[optB88-vdW//rev-vdW-DF2] the reaction star-C4* → CCC* + C* on Rh(211), star-C4: three bare carbon atoms around a fourth (remark: the same calculation in rev-vdW-DF2 missed its lab check): intrinsic activation energy of the surface step, from the adsorbed reactant = 0.49 eV